[r²SCAN+rVV10 shifted to the HSE06 gap] CuAg2CsS2 [C2/m, #12]: direct absorption edge (α = 1 μm⁻¹) = 3.16 eV, calculated excess of the optical onset over the energy gap = 0.52 eV, direct absorption edge (α = 10 μm⁻¹) = 3.35 eV, direct contribution to the absorption coefficient at 589 nm = 0.00 per μm, ideal solar conversion efficiency of a 0.5 micron thick PV cell without phonon-assisted absorption = 2.4 %
[r²SCAN+rVV10] CuAgCl6 [P-1, #2]: hole effective mass at 2° from the b axis = 1.1 m_0, hole mass 14° off [10−1] = 20 m_0
[r²SCAN] Al2S3 [Cc]: bulk modulus K = 39 GPa
[r²SCAN] Na5H7Se4O18 [P-1]: bulk modulus K = 35 GPa